Task: estimate the HSE06 result for a F–vacancy defect pair (F_O–Vac_O) in monoclinic hafnium oxide (P2₁/c) (charge 0, spin 1/2, on the O site with 4 Hf at a mean 2.20 Å and the O site with 3 Hf at a mean 2.08 Å, about C1 symmetry, nucleus: F with 3 Hf at 2.13 to 2.26 Å, part of the defect, 2.21 Å from the atom with the most spin) (remark: in a test radical the isotropic part was over 25% off the all-electron value).
Answer: ¹⁹F principal hyperfine coupling constant (smallest in magnitude) 9.15 MHz, ¹⁹F hyperfine A-tensor eigenvalue with the second-largest absolute value 10.1 MHz, ¹⁹F principal hyperfine coupling constant (largest in magnitude) 75.4 MHz and core-polarisation correction to a_iso(¹⁹F) -12.3 MHz

Task: estimate the ωB97X-D3(BJ) result for the post-reaction complex of the ligand exchange TaBr₅ + Al(CH₃)₂Cl → TaBr₄Cl + Al(CH₃)₂Br in the gas phase (singlet state).
Answer: entropy difference ΔS vs. free reactants (298 K, 1 bar) -180.0 J/(mol K), r_Br–Al (extra reactant–reactant bond) 2.45 Å, Mayer bond order of the additional Br–Al bond between the two reactants 0.58 and Σq_Hirshfeld (atoms of reactant 1) 0.10 e

Task: estimate the optB88-vdW//rev-vdW-DF2 result for loss of one Cl atom from adsorbed Al(CH₃)Cl₂ to the surface, forming Al(CH₃)Cl* and Cl*, on Al-terminated Al₃Ta(110) (remark: this method puts whole depositions too far uphill).
Answer: reaction energy relative to isolated adsorbed species, without coadsorbate interactions 0.49 eV

Task: estimate the r2SCAN+rVV10 result for the reaction Hf(NMe2)4 → C8H23HfN4* + H* (by C-H scission; Hf(NMe2)4 = tetrakis(dimethylamido)hafnium) at a full inhibitor layer of benzotriazole (bound by benzotriazole → C6H5N3*; 1.9 per nm²), less one molecule per cell, on bare Ru(0001) (1.57 nm² cell).
Answer: Bader atomic charge of the Ru atom taking part in the reaction, at the transition state 0.06 e, Bader atomic charge of the C atom taking part in the reaction, at the transition state 0.23 e and Bader atomic charge of the H atom taking part in the reaction, at the transition state -0.06 e

Q: What does r2SCAN ΔSCF on r2SCAN+rVV10 geometries give for an N atom (in C8H25N4Zr; bonded to H, 2 C and Zr) of reacted Zr(NMe2)4 (turned into C8H25N4Zr (with H from the slab, on Ga and O)) on amorphous InGaZnO₄ surface at a coverage of 6.9 OH per nm² (coverage 0.86 × 10¹⁴ cm⁻²) (remark: not checked against measurements; one small patch, and a learned potential made the glass; the surface is metastable, as it has a lower form; other products may be lower)?
A: The N 1s core-level shift relative to N bonded to 2 C and Zr in gas-phase Zr(NMe2)4 is 2.00 eV, the ΔEB(N 1s), initial-state part (vs. N bound to 2 C and Zr in gas-phase Zr(NMe2)4) is 2.20 eV and the final-state (screening) part of the N 1s shift (relative to N bonded to 2 C and Zr in gaseous Zr(NMe2)4) is -0.20 eV.

Task: estimate the r²SCAN result for Y3Ge5 (Fdd2) (r2SCAN structure, axes a < c < b).
Answer: areal ballistic conductance for transport normal to the (111) plane 0.221 ×10¹⁵ S/m²

Q: What does harmonic transition-state theory on optB88-vdW//rev-vdW-DF2 give for the reaction SiHCl* → SiCl* + H* on Si-terminated ZrSi2(021) (axes c < a < b) (remark: the same calculation in rev-vdW-DF2 missed its lab check on barriers; the barrier may be too low, as DFT didn't follow the whole path)?
A: The base-10 logarithm of the forward reaction rate constant in s⁻¹ at 200 °C is 10.7, the base-10 logarithm of the forward reaction rate constant in s⁻¹ at 300 °C is 11.1, the base-10 logarithm of the forward reaction rate constant in s⁻¹ at 400 °C is 11.3 and the base-10 logarithm of the per-site reverse rate constant in s⁻¹ at 300 °C and unit coverages is 6.4.

Task: estimate the HSE06 on r2SCAN geometries result for a Ga atom (bonded to 4 O at 1.84 to 1.87 Å) in amorphous In-Ga-Zn oxide (In:Ga:Zn = 1:3:2) (defect-free, quenched sample 3) (remark: such values missed their lab check; a learned potential made the glass; the sign means little, as η is near 1).
Answer: ⁷¹Ga quadrupole coupling constant (C_Q) -8.1 MHz